formula & symmetry & case & method & remark & result \\
\hline
CaCs$_{2}$O$_{2}$ & #164 & - & MS2 & - & calculated energy gap 1.65 eV \\
Zn$_{3}$Cd$_{3}$S$_{2}$Te$_{4}$ & #8 & +1% (001) biaxial strain & HSE06 & without LO-TO splitting & highest optical phonon frequency at Γ 270 cm⁻¹ \\
SnIrZrLi & #216 & - & mTASK & - & harmonic average of the effective mass of holes over crystal directions 0.598 m_0 \\
In$_{2}$CuAg$_{3}$ & #6 & - & GGA-PBEsol & - & calculated energy gap 0.00 eV \\
TiAlO3 & R-3 & +1% biaxial strain in the (0001) plane & r²SCAN & - & average DOS within approximately ±0.2 eV of the Fermi level 0.401 states/eV per atom; spin polarization P close to the Fermi level 100 %; maximum site-projected spin moment 0.736 μ_B; E(ε) − E(0) 2.706 meV/atom; direction-averaged in-plane stress σ$_{ip}$ (positive for tension) 4.434 GPa \\
BaMgPF & P4/nmm & - & LDA & - & calculated smallest direct gap 1.646 eV \\
GaAlIn2P3As & Cm & biaxially strained by +0.5% in the (010) plane & MACE-MPA-0+D3(BJ) (machine-learned potential) & - & mean atomic volume 23.7 Å³/atom \\
TaGaSe$_{4}$ & #13 & - & vdW-DF3-opt1 & - & mean atomic volume 24.0 Å³/atom \\
Ga$_{3}$RuMg$_{2}$ & #166 & -3% (0001) biaxial strain & MS-PBEl & - & mean atomic volume 15.7 Å³/atom \\
MgCsSbBr$_{6}$ & #149 & under 6 GPa & HISS & - & lowest ω$_{opt}$(Γ) (< 0 if imaginary) -43.77 cm⁻¹ \\
RhNaKRbH$_{6}$ & #156 & - & MS1 & - & CBM effective mass 0.90 m_0 \\
AgCuBr$_{2}$Cl$_{2}$ & #5 & - & rev-vdW-DF2 & not the ground state & magnetic moment 0.00 μB per atom \\